Computed values

vacuum-separated Hf₀.₅Zr₀.₅O₂ (001) slab containing 6 cation planes and constructed from the non-centrosymmetric orthorhombic structure (space group Pca2_1), polar axis c, Hf and Zr in alternate planes, 1×2 cell, with 2 × (OH⁻ added on the positive face and H⁺ added on the negative face), doped with 2 N for O and 1 O vacancy per 53 Å² cell, dopants in the outermost cation layer at the polarization's negative face by PBEsol on r2SCAN+rVV10 geometries (remark: not checked against measurements; includes a lasting rearrangement of the host) -> energy of solution of nitrogen from NH₃, releasing H₂O 1.761 eV per N
SiO₂/Si(001) interface, O dangling bond (backed by one Si) (charge -1; 4.0 Å into the amorphous SiO2 from the interface; nearest its centre are O at 0.0 Å, Si at 1.6 Å and Si at 1.8 Å) in a stack by PBEsol on HSE06 geometries (remark: atoms' shifts narrowly missed their lab check; one small model of the interface) -> initial-state O 1s binding energy shift due to the defect, for a single atom 3.8 Å from the defect centre -0.67 eV
fully passivated Si(100)-2×1 with one OH on each dimer atom along one side of the row and one H on each along the other, band of the bend of SiH bonded to three Si (2 modes per cell) at the reacting site after the step O-H* + HfCl4 → O-HfCl3* + HCl, 1.2 nm² surface cell by DFT-PBEsol (remark: the product may have lower forms) -> intensity-weighted band centre (harmonic) 576 cm^-1
P adatom overlayer on Ni/Si-terminated NiSi(111), supercell area of 1.16 nm² by rev-vdW-DF2 (remark: not checked against measurements) -> average formation energy per adsorbate at a coverage of 0.9 nm⁻², relative to gas-phase PH₃ and H₂ -1.21 eV, average formation energy per adsorbate at a coverage of 2.6 nm⁻², relative to gas-phase PH₃ and H₂ -1.17 eV, average formation energy per adsorbate at a coverage of 5.2 nm⁻², relative to gas-phase PH₃ and H₂ -0.97 eV, average formation energy per adsorbate at a coverage of 7.8 nm⁻², relative to gas-phase PH₃ and H₂ -0.80 eV, average formation energy per adsorbate at a coverage of 10.4 nm⁻², relative to gas-phase PH₃ and H₂ -0.63 eV, average formation energy per adsorbate at a coverage of 13.0 nm⁻², relative to gas-phase PH₃ and H₂ -0.54 eV
dizirconium silicide (#140), O in an interstitial position by r2SCAN + defect scattering theory (remark: not checked against measurements) -> isotropic average of the dilute-limit defect resistivity per at.% 31.5 μΩ cm per at.%, specific residual resistivity along the a axis (dilute limit) 40.5 μΩ cm per at.%, Δρ_0,c per at.% in the dilute limit 13.7 μΩ cm per at.%
clean (-111) surface of monoclinic ZrO₂, ordered monolayer of the carboxylic acid C5H10O2 (R-COOH → RCOO* + H*, R = butyl, H* on a surface anion) by optB88-vdW on rev-vdW-DF2 geometries (remark: not checked against measurements; a small difference, which magnifies errors) -> ΔE per added molecule (2.25 → 4.51 molecules/nm², ΔE < 0 favorable) -1.7 eV
In₂LiPd (#225), r2SCAN-relaxed structure by r2SCAN + SOC + Boltzmann transport with a constant mean free path (remark: the same calculation in r2SCAN missed its lab check) -> single-band carrier concentration at 295 K from the absolute value of the mean R_H 3.31 ×10²² cm⁻³, Hall mobility per nanometre of carrier mean free path (T = 295 K) 1.54 cm² V⁻¹ s⁻¹
amorphous Al2O3 with 7.2 OH per nm², dicarbonyl(methylcyclopentadienyl)(nitrosyl)molybdenum adsorbed on a full inhibitor layer of acetylacetone (enol) (bound by Hacac + OH* → C5H7O2* + H2O; 3.6 per nm²), less one molecule per cell,, 1.11 nm² cell by optB88-vdW//r2SCAN+rVV10 (remark: not checked against measurements; one patch of a glass that a learned potential made; the slab has a lower form) -> energy change on adsorption of the intact molecule (negative if bound) -0.86 eV
gallium mononitride, Ir in an interstitial position, μ_tot(q = +2) = 1 μB, μ_tot(q = +1) = 0 μB by DFT-r2SCAN (remark: one charge is never the lowest (negative U)) -> configuration-coordinate difference ΔQ between the q = +2 and q = +1 equilibrium geometries 1.52 amu^½ Å, maximum ionic displacement between the +2 and +1 charge states 0.10 angstrom
C2H6 adsorbed on Si-terminated ZrSi2(021) (axes c < a < b) by rev-vdW-DF2 -> intra-adsorbate C–H bond length 1.10 angstrom, adsorbate C–C bond length 1.52 angstrom
the reaction SiH3F* → SiH2F* + H* on Si-terminated tetragonal WSi2(112) by RPBE//rev-vdW-DF2 (remark: not checked against measurements) -> energy of reaction with all species adsorbed separately -1.15 eV
a-InGaZnO₄ (cooling rate 270 K/ps), Zn atom (neighbours O at 1.86, 1.88 and 1.89 Å; nearest metal Zn at 3.09 Å; 2.22 Å from the defect) at an O vacancy (charge +2; the missing O was bonded to 1 Ga and 2 Zn; nearest metals Zn at 2.2 Å, Zn at 2.4 Å, Ga at 2.5 Å, Ga at 2.7 Å and Ga at 2.7 Å) by LAK ΔSCF on r2SCAN geometries (remark: not checked against measurements; a learned potential made the glass; includes a lasting rearrangement of the glass; without the cell's charged background, about 0.2 eV higher per unit of positive charge) -> XPS chemical shift ΔE_b of the Zn 2p level relative to its mean in the defect-free film 0.27 eV
silanol-terminated SiO₂ (α-cristobalite, (101) face) with 4.9 single ≡Si–OH sites per nm², N atom (in C6H15HfN2; bonded to 2 C and Hf; accepting an H bond from O) of the adsorbed product of the step O-Hf(NEtMe)3* → O-Hf(NEtMe)(NMeCHMe)* + HNEtMe (earlier: Hf(NEtMe)4 binds at O-H and loses NEtMe as HNEtMe), surface concentration Γ = 0.61 nm⁻² by PBEsol ΔSCF on r2SCAN+rVV10 geometries (remark: not checked against measurements; the product may have lower forms) -> ΔBE(N 1s) relative to N bonded to 2 C and 1 Hf in Hf(NEtMe)4(g) 0.39 eV
CH₂CCHCCH/Mo(111) by r2SCAN+rVV10//rev-vdW-DF2 (remark: the same calculation in rev-vdW-DF2 missed its lab check) -> adsorption energy ΔE_ads (exothermic negative) -5.79 eV, E_form using CH₄ gas and H₂ gas as references 4.54 eV
nickel monoaluminide (#221), self-supporting film (orientation (100), thickness 1.29 nm), 9 atomic layers, symmetric Al termination by RPBE on rescaled r2SCAN geometries -> Fermi-level DOS per atom 0.532 states/(eV atom)
adsorbed cyclo-CH(O)CHCHCHCH on the (0001) surface of cobalt by optB88-vdW//rev-vdW-DF2 (remark: the same calculation in rev-vdW-DF2 missed its lab check) -> E_form (ref. H₂O(g), CH₄(g), H₂(g)) 5.13 eV
non-crystalline In-Zn oxide of metal composition In:Zn = 1:3, Zn atom (bonded to 4 O at 1.96 to 2.01 Å), sample 3, generated by quenching, no defect introduced by r2SCAN with semicore states (remark: such values missed their lab check; a learned potential made the glass) -> C_Q(⁶⁷Zn) 9.3 MHz
zincblende Si₀.₅Ge₀.₅, complex of a Ge vacancy and F in an interstitial position, an ordered alloy, charge -2, spin 1/2, about Cs symmetry, nucleus: Ge with 4 Si at 2.40 to 2.43 Å, 4.13 Å from the atom with the most spin, mean of 2 alike by r2SCAN on HSE06 geometries -> ∫(ρ↑ − ρ↓) dV over the atom's Voronoi cell 0.026 electrons
dissociative electron ionisation of an isolated CF₃CH₂CHF₂ molecule into CF₃CH₂CHF⁺, atomic fluorine and 2 outgoing electrons, parent molecule: 1,1,1,3,3-pentafluoropropane by PBE0-D3(BJ)//ωB97X-D3(BJ) -> thermochemical onset at 0 K 13.46 eV
asymmetric 25° (-2 2 0 5)/(-1 1 0 1) grain boundary in hcp Ru by DFT-r2SCAN -> excess volume per unit interface area 0.19 angstrom, shortest Ru–Ru interatomic distance 2.46 angstrom
aqueous conversion of [Sn(SO4)(OH)2(H2O)3] (octahedral, singlet, ligand bound by 1 sulfuryl O) to [Sn(SO4)(OH)2(H2O)2] (octahedral, singlet, ligand bound by 2 sulfuryl O), balanced by liquid water; ligand, in any protonation state: sulfate by PBE0-D3(BJ)/SMD//B3LYP-D4 with no outer waters (remark: not checked against measurements) -> standard Gibbs energy change at 25 °C 15.9 kJ mol⁻¹
gas-phase ligand-exchange reaction SnCl₄ + Zn(C₂H₅)₂ → Sn(C₂H₅)Cl₃ + Zn(C₂H₅)Cl by PBE0-D3(BJ)//ωB97X-D3(BJ) (remark: not checked against measurements) -> 298 K reaction enthalpy -107.1 kJ mol⁻¹
AlCTa₂ MAX phase (#194), r2SCAN-relaxed structure by LAK + Boltzmann transport with a constant mean free path (remark: the same calculation in r2SCAN missed its lab check; so anisotropic that a polycrystal's value can lie far from the mean) -> single-band carrier concentration at 295 K from the absolute value of the mean R_H 1.79 ×10²² cm⁻³, Hall mobility per nanometre of carrier mean free path (T = 295 K) 2.47 cm² V⁻¹ s⁻¹
amorphous In-Ga-Zn oxide (In:Ga:Zn = 1:2:1), O atom (bonded to 1 In and 2 Ga at 1.91 to 2.05 Å), defect-free, quenched sample 1 by LAK on r2SCAN geometries (remark: such values missed their lab check; a learned potential made the glass) -> nuclear quadrupole coupling constant C_Q of ¹⁷O 5.44 MHz